Simulation summary

Crystal  Symmetry  Case  Functional  Lowest ω_opt(Γ) (< 0 if imaginary) [cm-1]
CuAlCr4S8  F-43m  (001) biaxial strain, ε = -0.75%  GGA-PBE  121.6